{"formula": "polar orthorhombic HfO2 (Pca2₁) with N on 3.12% of anion sites, charge-compensated by vacancies on 1.56% of O sites", "case": "(111) film at +2% biaxial strain, Hf32O61N2 cell", "xc": "r²SCAN+rVV10", "remark": "not checked against measurements", "orientationally averaged static dielectric constant, clamped cell": 23.2, "κ along the surface normal of the film (static, fixed strain)": 21.2, "orientationally averaged ε∞": 4.79, "clamped static relative permittivity along a (long axis)": 20.3, "κ along b (static, fixed strain)": 24.4, "static k value along the polar c axis at fixed strain": 24.8}
{"formula": "atomic H adsorbed on fluorinated rutile GeO2(110), with 5.6 terminal F and 5.6 bridging F per nm²", "case": "coverage 0.93 per nm²", "xc": "r²SCAN+rVV10", "remark": "a self-trapped state could be lower; the gap nearly closes, so it's sensitive to the cell and method", "nonlocal dispersion contribution to the adsorption energy [eV]": -0.01, "change in zero-point vibrational energy on adsorption [eV]": 0.27, "top harmonic vibrational wavenumber of the adsorbate [cm⁻¹]": 2069}
{"formula": "interstitially dissolved H in the subsurface region of NiAl(110) terminated by Al and Ni", "case": "the most weakly bound atom of an adsorbed layer of 10.0 H atoms/nm² (7 per cell), with the others left on the surface, most stable site up to 2.15 Å deep", "xc": "RPBE on rescaled rev-vdW-DF2 geometries", "remark": "the same calculation in rev-vdW-DF2 missed its lab check on pure metals", "E_rel with respect to H_ads [eV]": 0.61}
{"formula": "reaction HCl* → Cl* + H* on Si-terminated CoSi2(111) precovered with 2.0 Co(Cp) per nm²", "case": "1.49 nm² cell", "xc": "optB88-vdW//rev-vdW-DF2", "remark": "the same calculation in rev-vdW-DF2 missed its lab check on clean surfaces' barriers; the barrier may be too low, as DFT didn't follow the whole path; any barrier to entering the layer is left out", "Ea,app (from the gas-phase reactant) [eV]": -0.61}